Computed values

Within r2SCAN+rVV10, P42/nmc ZrO₂ with 1.56% of the anion sites occupied by N and 1.56% by Cl (unstrained Zr₃₂O₆₂NCl supercell) is found to have a mean Bader charge of Zr of 2.68 e, a mean Bader charge of O of -1.35 e, a mean Bader charge of N of -1.69 e and a mean Bader charge of Cl of -0.70 e.

non-polar orthorhombic (Pbcn) ZrO2 with Se on 3.12% of the anion sites (unstrained Zr₃₂O₆₂Se₂ supercell) was studied in r2SCAN+rVV10, where its mean Bader charge of Zr equals 2.67 e, its mean Bader charge of O equals -1.34 e and its mean Bader charge of Se equals -1.07 e.

Within r2SCAN+rVV10, antipolar orthorhombic (Pbca) ZrO2 with uncompensated vacancies on 1.56% of the O sites (clamped to the polar phase's (001) plane at +2% biaxial strain, in its own lowest orientation, Zr32O63 cell) is found to have a mean Bader charge of Zr of 2.65 e and a mean Bader charge of O of -1.35 e.